{"compound": "orthorhombic Nb3Pt2Al7", "space_group": "Fmmm, no. 69", "method": "LDA (VWN)", "calculated band gap Eg [eV]": 0.00}
{"compound": "Sc2InGaO6", "space_group": "R32", "system": "R32 order with 100% unlike pairs", "method": "SevenNet-0 (machine-learned potential)", "bulk modulus K [GPa]": 171}
{"compound": "monoclinic In2GeHfO7", "space_group": "Cm, no. 8", "system": "(001) in-plane biaxial strain of -3%", "method": "PBEsol", "remark": "doubtful", "hole eff. mass (directional harmonic avg.) [m_0]": 3.295}
{"compound": "tetragonal Sn2InTaO6", "space_group": "P4/mmm, no. 123", "system": "at the lattice parameters of Pb2InTaO6", "method": "HSE06@PBE", "calculated direct band gap [eV]": 2.827}
{"compound": "cubic Li2AuSn", "space_group": "F-43m, no. 216", "system": "at 1.5 gigapascals", "method": "optB88-vdW", "electronic DOS in a window of about ±0.2 eV centered on the Fermi energy [states/eV per atom]": 0.257, "avg. Fermi velocity vF [10⁵ m/s]": 10.43}
{"compound": "tetragonal Cu2GaAlS4", "space_group": "I-4, no. 82", "system": "(001) in-plane biaxial strain of +0.75%", "method": "PET-OMAD-S+D3(BJ) (machine-learned potential)", "ΔE vs. the undeformed cell [meV atom⁻¹]": 0.546, "half-trace of the in-plane stress tensor (compression negative) [GPa]": 0.663}
{"compound": "hexagonal Li2Be2AsSb", "space_group": "P-6m2, no. 187", "method": "SCAN", "remark": "doubtful", "hole eff. mass (directional harmonic avg.) [m_0]": 0.307}
{"compound": "cubic SrRuO3", "space_group": "Pm-3m", "method": "PBEsol", "total magnetic moment per atom [Bohr magnetons per atom]": 0.30, "measured": "SrRuO3 (Pnma): saturation moment per atom 0.32 μB"}
{"compound": "PbBiO3", "space_group": "Pm-3m", "method": "PBEsol", "unit-cell parameter a [Å]": 4.314, "calculated density [g/cm3]": 9.602, "⟨dNN⟩ [Å]": 2.336}
{"compound": "rhombohedral MgLu4Pd2Zn", "space_group": "R-3m, no. 166", "system": "(0001) in-plane biaxial strain of +2.4%", "method": "PBE", "volume per atom [A^3/atom]": 22.2}
{"compound": "monoclinic Cd2SSe", "space_group": "Cc, no. 9", "method": "Stillinger-Weber (force field)", "total-energy difference E − E(ordered Pmc21) [meV atom⁻¹]": 2.105}
{"compound": "ZrSnSe4", "system": "sheet, +0.75% biaxial strain in its plane", "method": "PBE", "work function φ [eV]": 5.93}